DFT results

face-centered cubic platinum (1 1 1) surface / r2SCAN / work function 5.75 eV [experimental value: work function 5.7 eV (single crystal, (111) face, photoemission)]